Computed values

Compound & Symmetry & System & Theory & Result \\
\hline
C14 Laves phase ScTc$_2$ & - & - & r2SCAN & average volume per atom 16.8 Å³/atom \\
monoclinic RaAs$_2$O$_6$ & C2, monoclinic & - & r2SCAN+rVV10 & incompressibility 55 GPa \\
monoclinic MgAu$_2$O$_4$ & P2$_1$/c, monoclinic & (111) surface & r2SCAN & E$_{surf}$ 1.03 J/m² \\
LaMgMnH6 & F-43m & - & HSE06 & calculated E$_g$ (direct) 3.51 eV; calculated E$_g$^SOC 3.31 eV; theoretical density 4.47 g/cm^3; energy relative to competing phases 43 meV per atom \\
rhombohedral AgScTe$_2$ & R3m, rhombohedral & temperature: 900, bands: hse06, carriers: electrons, doping: 19 & phonons at Γ and the response to a field (r2SCAN) & static dielectric constant used in AMSET 18.0; ħω_po 26 meV \\
cubic TaFeAs & F$\bar{4}$3m, cubic & temperature: 300 & Boltzmann equation in r2SCAN & direction-averaged lattice contribution to the thermal conductivity at room temperature from Boltzmann transport theory at the r2SCAN level 28.19 W/m·K; minimum over directions of the lattice thermal conductivity κ$_l$ at room temperature from r2SCAN Boltzmann transport 28.19 W/m·K; ratio of maximum to minimum directional lattice thermal conductivity at room temperature from the Boltzmann transport equation with the r2SCAN functional 1.00; mean relative phonon linewidth at room temperature (BTE, r2SCAN) 0.50 %; off-diagonal share of the lattice thermal conductivity at room temperature from r2SCAN Boltzmann transport 0.00 % \\
cubic ScHfOsIr & F$\bar{4}$3m, cubic & - & r2SCAN & room-temperature resistivity 11.3 μΩ-cm \\
chalcopyrite zinc tin nitride & - & - & r2SCAN & theoretical density 6.53 g/cm^3; energy relative to competing phases 8 meV per atom; cohesive energy E$_c$ 3.66 eV per atom \\